| crystal | space group | functional | remark | energy relative to the C2/m order with 46% unlike pairs [meV/atom] |
|---|---|---|---|---|
| ordered Sc0.75In0.25N | Cmmm, no. 65 | PBE | doubtful: it includes the strain energy of another functional's geometry | -7.153 |
| Hf4CN3 | I4/mmm | PET-OMAD-S (machine-learned potential) | - | 0.762 |